First-principles data

Formula & Symmetry & System & Functional & Frequency at 50% cumulative lattice thermal conductivity [cm-1] & Frequency at 90% cumulative lattice thermal conductivity [cm-1] \\
\hline
DyNiSb & F-43m & at 300 K & DFT-r2SCAN & 73 & 144 \\
HP3-SiS2 & - & at 300 K & DFT-r2SCAN & 78 & 186 \\
cesium copper sulfide CsCuS4 & P212121, no. 19 & at 300 K & r2SCAN+rVV10 & 33 & 87 \\
ilmenite-type TiSnO3 & - & at 600 K & r2SCAN+rVV10 & 44 & 120 \\
calcite CaCO3 & - & at 300 K & DFT-r2SCAN & 89 & 252 \\
Ba4MgSi2N6 & Fddd, no. 70 & at 600 K & DFT-r2SCAN & 119 & 370 \\
Cs2Cd(SeO3)2 & R-3m, no. 166 & at 300 K & DFT-r2SCAN & 36 & 179 \\
Zn3ScAlO6 & R3m & at 600 K & DFT-r2SCAN & 85 & 285 \\
Ca6Se5S & C2/m, no. 12 & at 300 K & r2SCAN+rVV10 & 63 & 125 \\
La2H4S & R-3m, no. 166 & at 600 K & DFT-r2SCAN & 81 & 156 \\
pyrite-type PtAs2 & - & at 300 K & DFT-r2SCAN & 65 & 126 \\
GaAl3As4 & P-43m & at 300 K & DFT-r2SCAN & 65 & 122 \\